DFT results

ordered Mg0.4Zn0.6O [R3m], -2% biaxial strain in the (10-10) plane by DFT-PBEsol -> ε_⊥ (normal to the (10-10) plane) 2.142 %
ZrHfCs4I12 [R-3m], +1% biaxial strain in the (10-10) plane by DFT-PBEsol -> ε_⊥ (normal to the (10-10) plane) -0.649 %
FePtPdNi [R3m], +1% biaxial strain in the (10-10) plane by DFT-PBEsol -> ε_⊥ (normal to the (10-10) plane) -0.827 %
ordered Sc0.5In0.5N [R-3m], -2% biaxial strain in the (10-10) plane by DFT-PBE -> ε_⊥ (normal to the (10-10) plane) 1.208 %
SnSi3Ge4 [R3m], -3.6% biaxial strain in the (10-10) plane by DFT (LDA) -> ε_⊥ (normal to the (10-10) plane) 2.385 %
ZnGeN2 [R-3m], +1% biaxial strain in the (10-10) plane by DFT-PBEsol -> ε_⊥ (normal to the (10-10) plane) -0.549 %
Hf3TiN4 [R-3m], +1.6% biaxial strain in the (10-10) plane by DFT-PBE -> ε_⊥ (normal to the (10-10) plane) -1.064 %
CoNi2Cu2 [R-3m], -0.5% biaxial strain in the (10-10) plane by DFT-PBEsol -> ε_⊥ (normal to the (10-10) plane) 0.409 %
ordered W0.5Mo0.5B2 [R-3m], +0.75% biaxial strain in the (10-10) plane by DFT-PBEsol -> ε_⊥ (normal to the (10-10) plane) -0.390 %
ordered LiCl0.5I0.5 [R-3m], -2.4% biaxial strain in the (10-10) plane by DFT (LDA) -> ε_⊥ (normal to the (10-10) plane) 1.793 %
TaAlK4Cl12 [R-3m], +1.6% biaxial strain in the (10-10) plane by DFT-PBEsol -> ε_⊥ (normal to the (10-10) plane) -0.892 %
calcite-type ZnCO3, -3% biaxial strain in the (10-10) plane by DFT-PBE (remark: doubtful) -> ε_⊥ (normal to the (10-10) plane) 2.407 %
MoZrN2 [R-3m], +0.75% biaxial strain in the (10-10) plane by DFT-PBE -> ε_⊥ (normal to the (10-10) plane) -0.820 %
InScY6N8 [R-3m], -3% biaxial strain in the (10-10) plane by DFT-PBEsol -> ε_⊥ (normal to the (10-10) plane) 1.783 %
Nb2CN [R-3m], +0.75% biaxial strain in the (10-10) plane by DFT-PBEsol -> ε_⊥ (normal to the (10-10) plane) -0.516 %
Hf3Zr2O10 [R-3m], +1.5% biaxial strain in the (10-10) plane by DFT-PBEsol -> ε_⊥ (normal to the (10-10) plane) -1.575 %
ZrBaPI [R3m], -0.8% biaxial strain in the (10-10) plane by DFT-PBEsol -> ε_⊥ (normal to the (10-10) plane) 0.835 %
SnHfCs4Cl12 [R-3m], +3% biaxial strain in the (10-10) plane by DFT-PBEsol -> ε_⊥ (normal to the (10-10) plane) -1.913 %
Ta2NbTi2C5 [R3m], -0.5% biaxial strain in the (10-10) plane by DFT-PBE -> ε_⊥ (normal to the (10-10) plane) 0.279 %
ScVC2 [R-3m], +2.4% biaxial strain in the (10-10) plane by DFT-PBE -> ε_⊥ (normal to the (10-10) plane) -1.452 %
delafossite TaCuN2 [R-3m], -0.8% biaxial strain in the (10-10) plane by DFT-r2SCAN -> ε_⊥ (normal to the (10-10) plane) 0.473 %
Na2Sb4O11 [R-3c], +1% biaxial strain in the (10-10) plane by DFT-r2SCAN -> ε_⊥ (normal to the (10-10) plane) -0.897 %
SnPb [R-3m], +3% biaxial strain in the (10-10) plane by DFT-PBE -> ε_⊥ (normal to the (10-10) plane) -3.856 %
LaKO2 [R-3m], +3.6% biaxial strain in the (10-10) plane by DFT (LDA) -> ε_⊥ (normal to the (10-10) plane) -2.042 %
ordered Sc0.5Ga0.5N [R-3m], +1% biaxial strain in the (10-10) plane by DFT-PBE -> ε_⊥ (normal to the (10-10) plane) -0.786 %
MnFeSSe [R3m], +2.4% biaxial strain in the (10-10) plane by DFT-PBEsol -> ε_⊥ (normal to the (10-10) plane) -2.180 %
ordered CdSe0.25Te0.75 [R3m], +3% biaxial strain in the (10-10) plane by DFT-PBEsol -> ε_⊥ (normal to the (10-10) plane) -3.025 %
LuKS2 [R-3m], +1.5% biaxial strain in the (10-10) plane by DFT-r2SCAN -> ε_⊥ (normal to the (10-10) plane) -0.797 %
LiMoN2 [R3m], +2% biaxial strain in the (10-10) plane by DFT-PBE -> ε_⊥ (normal to the (10-10) plane) -0.840 %
ordered Hf0.4Zr0.6C [R-3m], -0.5% biaxial strain in the (10-10) plane by DFT-PBE -> ε_⊥ (normal to the (10-10) plane) 0.256 %